First-principles data

SOGGA gives cubic iron arsenide Fe₃As (space group Pm-3m) a ΔEf of -0.04 eV per atom.
Buckingham (force field) predicts that brookite titanium dioxide (space group Pbca) (applied [010]–[001] shear of +2.25%) has an E_strain of 2.638 meV/atom and a shear component of the stress tensor of 3.554 GPa.